With r²SCAN+rVV10, we obtain for the reaction MoCl5 → MoCl4* + Cl* at a full inhibitor layer of (dimethylamino)trimethylsilane (bound by SiMe3(NMe2) + F* → C2H6N* + SiC3H9F; 2.5 per nm²) on a-HfO2 with 6.7 F/nm² (slab cell with a surface area of 1.19 nm²) (remark: one patch of a glass that a learned potential made; the slab has a lower form) a Bader charge of the reacting Hf atom at the transition state of 2.72 e, a Bader charge of the reacting O atom at the transition state of -1.36 e, a Bader charge of the reacting Mo atom at the transition state of 2.05 e and a Bader charge of the reacting Cl atom at the transition state of -0.54 e.